Within DFT-PBEsol, cubic CuPt [Pm$\bar{3}$m] (compare: structure) is found to have a V$_{0}$ (PBEsol) of 13.17 Å^3/atom and an E$_{f}$ (PBEsol) of -0.087 eV/atom. Within DFT (r2SCAN), hexagonal ZrK$_{2}$O$_{3}$ [P6$_{3}$/mcm] is found to have a calculated density of 3.93 g cm⁻³ and a cohesion energy of 5.35 eV/atom. Measurements on ZrK2O3 (Pnma) find a density of 3.3 g/cm³ (single crystal, X-ray density, X-ray diffraction). Within hybrid DFT (HSE06), orthorhombic SnK$_{2}$Te$_{2}$ [Pnma] is found to have a calculated E$_{g}$ of 1.61 eV. tetragonal NbO$_{5}$P [P4/n] was studied in DFT (r2SCAN), where its calculated density equals 4.00 g cm⁻³ and its cohesion energy equals 6.12 eV/atom. tetragonal Bi$_{2}$NF$_{3}$ [P$\bar{4}$m2] was studied in r2SCAN+rVV10, where its net magnetic moment μ equals 0.00 Bohr magnetons per atom. Within vdW-DF3-opt2, tetragonal Th$_{3}$N$_{2}$S$_{2}$F$_{2}$ [I4mm] is found to have a net magnetic moment μ of 0.00 Bohr magnetons per atom. AcBeSi [I41md] was studied in DFT-PBEsol, where its calculated density equals 6.81 g cm⁻³ and its DOS(E$_{F}$) equals 0.76 per eV per atom. the hR3-CaSi$_{2}$ (10$\bar{1}$1) surface was studied in DFT (r2SCAN), where its E$_{vac}$ − E$_{F}$ equals 4.12 eV. Within DFT (r2SCAN), Ba5Cd4Zn6O15 [C2/m] is found to have a formation enthalpy of -1.91 eV/atom. 1:1:1 F/H/NH$_{2}$-terminated 3C-SiC(111) (Si face, −3% strain) was studied in our DFT code (LDA), where its grafting reaction energy equals -0.599 eV per site, its ionization potential (IP) equals 5.24 eV and its electron affinity energy equals 4.16 eV. Within rev-vdW-DF2, rhombohedral ZrBr [R$\bar{3}$m] is found to have a net magnetic moment μ of 0.00 Bohr magnetons per atom. the Ag(100) surface at 330 K under an incident Ag flux of 2 ML/s was studied in VASP (PBE), where its activation energy for terrace diffusion equals 0.447 eV, its downward interlayer diffusion barrier equals 0.585 eV, its base-10 logarithm of the areal density of islands in cm⁻² equals 12.43, its relative exposed seed area (1 ML deposited) equals 30.7 % and its fraction of atoms incorporated into the seed layer by exchange equals 0.0 %. Within DFT-PBEsol, SmNiGe [P4/nmm] is found to have a formation enthalpy of -0.75 eV/atom. the HO-Si(NH)(O)-O-Si-SH dimer structure (ε = +0.5%) was studied in VASP (PBE, half hole), where its O 1s BE shift equals 0.48 eV and its Si 2p CLS (right atom) equals 1.58 eV. monoclinic AgLi$_{5}$O$_{3}$ [C2/m] (compare: mixture) was studied in LDA against the same mixture, where its LDA decomposition energy (compound minus competing-phase mixture) equals 32 meV atom⁻¹. the β-Sn (101) surface was studied in DFT (r2SCAN), where its E$_{vac}$ − E$_{F}$ equals 4.19 eV. In experiments on Sn (I41/amd), the work function is 4.4 eV (W0 in W = W0 + alpha T, extrapolated to 0 K, thermionic emission). hexagonal CsSb$_{4}$O$_{6}$Cl [P6/mmm] was studied in hybrid DFT (HSE06), where its calculated E$_{g}$ equals 3.86 eV. The (131) surface of LaRhGe2 [Cmcm] was studied in RPBE, where its E$_{ad}$ of C using RPBE equals 2.83 eV, its RPBE E$_{ad}$(CH$_{3}$) equals 0.78 eV and its ΔE_C* − ΔE_CH$_{3}$* from RPBE equals 2.05 eV. tetragonal Al$_{6}$CaKSi$_{2}$ [P4/mmm] was studied in DFT-PBE, where its volume per atom equals 22.9 Å^3/atom. the ClV⁺ center in 3C-SiC with a back Sn atom under (−2, −2, −2)% strain was studied in r2SCAN energies of spin-polarised determinants, where its E$_{singlet}$ − E$_{triplet}$ equals 0.11 eV. Within our DFT code (LDA), the AlGaAs$_{2}$-on-SiGe$_{3}$ stack (SiGe$_{3}$ strain −1.2%, cation-first sequence) (remark: positive if it keeps its carrier in the second material) is found to have a valence-band lineup of 0.841 eV and a conduction band edge discontinuity at the interface of -0.0591 eV. Within r2SCAN+rVV10, orthorhombic ordered LiBa$_{0.5}$Sr$_{0.5}$Sb [Pmn2$_{1}$] is found to have a calculated density of 4.62 g cm⁻³, a ΔE vs. competing phases of 12 meV atom⁻¹ and a cohesion energy of 3.30 eV/atom. Within DFT-PBEsol, 1.25 µm of AlGa3As3P, doped to 1e15 cm⁻³ is found to have a formation energy relative to the binaries of 18.3 meV atom⁻¹. Within r2SCAN+rVV10, the (001) surface of BiCdO2Cl [C2/m] is found to have an E$_{vac}$ − E$_{VBM}$ of 8.24 eV. the rhombohedral LuErCl$_{6}$ (01$\bar{1}$2) surface [R$\bar{3}$] was studied in r2SCAN+rVV10, where its molecular adsorption energy of H$_{2}$O with the functional used equals -1.52 eV. WS2 with 30% WSe2, doped with 10^20.55 cm⁻³ Nb, grown at 1100 °C with anion share 0.8 and 10^0 bar of hydrogen was studied in VASP (PBEsol with hybrid band edges) (remark: hydrogen from H2 or its compound with the anion, whichever gives it the lower chemical potential), where its log10 of the hole concentration in cm⁻³ equals 20.55, its acceptor ionization energy equals 0.172 eV, its log₁₀ solid solubility (cm⁻³) equals 20.60 and its dopant supersaturation equals -0.0343 eV. Within DFT-PBE, the CrB-type TaB (111) surface is found to have an E$_{vac}$ − E$_{F}$ of 4.31 eV. Experiment gives TaB (Cmcm) a work function of 2.9 eV. The (001) surface of Na2Zr4Au3 [I4/mmm] was studied in r2SCAN+rVV10, where its surface energy σ equals 0.40 J/m2. Within DFT-PBE, orthorhombic Ir$_{5}$Ac$_{2}$B$_{4}$ [Fmmm] is found to have a calculated density of 14.51 g cm⁻³, a ΔE vs. competing phases of -16 meV atom⁻¹, a cohesion energy of 6.91 eV/atom and a DOS(E$_{F}$) of 0.24 per eV per atom. Within our DFT code (r2SCAN), aluminum-doped GeO$_{2}$ with a dopant concentration of 10^15.3 cm⁻³, annealed at 775 °C after growth at 1300 °C, an anion share of 1 and a hydrogen partial pressure of 10^0 bar (remark: hydrogen from H2 or its compound with the anion, whichever gives it the lower chemical potential; an upper limit) is found to have a base-10 logarithm of the compensating charge per cubic centimeter of 12. the cubic RuLu$_{2}$Li (100) surface [Fm$\bar{3}$m] was studied in r2SCAN+rVV10, where its E$_{vac}$ − E$_{F}$ equals 3.12 eV. hexagonal RuB$_{2}$S$_{3}$ [P6$_{3}$22] was studied in DFT (r2SCAN), where its volume per atom equals 13.4 Å^3/atom.